DFT results

Crystal, Space group, Method, Remark, Result
C24H24MnN6O8S2, "P-1, no. 2", r²SCAN+rVV10, -, me* 7.50 m_0
C18H14O4S3, "P21, no. 4", r²SCAN+rVV10, -, average Bader charge of C -0.07 e; average Bader charge of H 0.08 e; average Bader charge of O -1.35 e; average Bader charge of S 1.86 e
Fr3La(AsO4)2, "P-3m1, no. 164", r²SCAN shifted to the HSE06 gap, -, refractive index for 589 nm light polarised normal to the c axis 1.77; refractive index for 589 nm light polarised parallel to the c-axis 1.76
IrAl2, "Cmcm, no. 63", DFT-r2SCAN, "metallic, and in good metals electrons carry most of the heat", bulk modulus divided by modulus of rigidity 1.85; P-wave velocity VP 5.89 km s⁻¹; S-wave velocity VS 3.30 km s⁻¹; average speed of sound 3.68 km s⁻¹; Debye temperature 443 K; glass limit of κ_lat 1.1 W/m-K
Cs2CrCl4F2, "C2/m, no. 12", DFT-HSE06, -, max. abs. magnetic moment per Cr atom (within atomic spheres) 1.68 Bohr magnetons
K2Cu2HfTe4, "C222, no. 21", r²SCAN+rVV10, -, Te 5s-band center vs. VBM (occupied states) -11.04 eV; Te 5p orbital occupancy per atom 4.7; Te 5p-band center vs. VBM (occupied states) -2.58 eV
MgZr2Pt9, "P4/mmm, no. 123", DFT-r2SCAN, -, Vzz at the Mg nucleus 0.11 ×10²¹ V/m²; η of the EFG at Mg 0.00; Mg quadrupolar coupling magnitude 0.522 MHz; Mg NQR frequency ν_NQR (highest line) 0.157 MHz
Zr6ZnGa, "Pm-3, no. 200", DFT-r2SCAN, -, bare conduction-electron plasma energy Ep 3.09 eV; energy of the lowest plasmon mode 16.16 eV; Q_LSP (−ε′/ε″) at 633 nm 0.34; total solar absorptance of an opaque surface 32 %; luminous transmittance of a 10 nm thick film 20 %; average interband contribution to Im(ε) in the 800–2500 nm range 69
RbK2PaS4, "P2/m, no. 10", DFT-HSE06, -, theoretical VBM–CBM gap 2.74 eV
NdCoGe, "P4/nmm, no. 129", DFT-r2SCAN, -, formation energy per atom -0.61 eV per atom
C9H16N2O4S, "P21, no. 4", r²SCAN+rVV10, -, effective electron mass in the b direction 3.8 m_0; electron effective mass along a 11 m_0
KAuPSeS2, "C2/m, no. 12", r²SCAN+rVV10, -, me* 0.34 m_0
La4Pt3, "R-3c, no. 167", DFT-r2SCAN, -, nearest-neighbour bond length d(La–Pt) 2.86 Å
CsCu2IBrCl, "P21/m, no. 11", DFT-HSE06, -, theoretical minimum vertical gap between the valence and conduction bands 3.43 eV; bandgap calculated with spin–orbit coupling (SOC) 3.36 eV; theoretical min. direct gap (incl. SOC) 3.36 eV
BaCu2Te2, "Fddd, no. 70", r²SCAN+rVV10, -, formation energy per atom -0.79 eV per atom
In3SbTe2, I4/mmm, r²SCAN+rVV10, -, "ε″ (interband, 3 eV) 16; ε″ (interband, 5 eV) 5.9"